| Formula | Space group | Functional | Remark | Mean distance from O to its 2 nearest neighbours [Å] |
|---|---|---|---|---|
| H4MnO2Cl2 | C2/m, No. 12 | r2SCAN+D3(BJ) | not the ground state | 0.976 |